DFT results

PW6B95-D3(BJ)//ωB97X-D3(BJ) run on entrance-channel complex of the gas-phase MoO₂I₂ + H₂O → MoO(OH)₂I₂ addition, singlet spin state (remark: not checked against measurements) finished: enthalpy at 298 K relative to the separated reactants = -27.5 kJ/mol
a collision-limit estimate on PBE0-D3(BJ) with Lindemann falloff run on gas-phase reaction Ta(N(CH3)2)5 → Ta(N(CH3)2)4 + N(CH3)2 (remark: not checked against measurements) finished: log10 of an upper bound on the rate constant in s⁻¹ (300 °C, in 100 Pa of N2) = -3.0
rev-vdW-DF2 run on BH₂OC(CH₃)(CHC(CH₃)(O))* → acac* + BH₂* on Ir(211), acac: acetylacetonate (remark: the barrier may be far too high, as the path may not begin at the reactant's lowest pose; the saddle is mainly another motion than the bond's breaking; further bonds break past the saddle) finished: B-O distance in the transition state (breaking bond) = 1.60 Å, magnitude of the transition state's imaginary frequency (rigid slab) = 26 cm-1, net Bader charge on the adsorbate in the transition state = -0.39 e, zero-point correction to the forward barrier = -0.10 eV
transition-state theory on rev-vdW-DF2//r²SCAN+rVV10 run on non-crystalline HfO₂ with 6.7 surface OH groups per square nanometer, reaction O-H* + Ru(tmm)(CO)3 → O-Ru(CO)3(tmm·H)* (Ru(tmm)(CO)3 = tricarbonyl(trimethylenemethane)ruthenium) at a full inhibitor layer of acetic acid (bound by AcOH + OH* → C2H3O2* + H2O; 6.7 per nm²), less one molecule per cell,, supercell area 1.19 nm², p_gas = 10 Pa (remark: not checked against measurements; a surface atom is drawn up, over an unknown barrier; an unconfirmed saddle; one patch of a glass that a learned potential made; the product can fall back, so it assumes a further step that takes 1 s; with estimated vibrations) finished: log10 of the net rate per site in s⁻¹, ignoring competing reactions (150 °C) = -23.7, log10 of the net rate per site in s⁻¹, ignoring competing reactions (250 °C) = -22.0, log10 of the net rate per site in s⁻¹, ignoring competing reactions (350 °C) = -20.8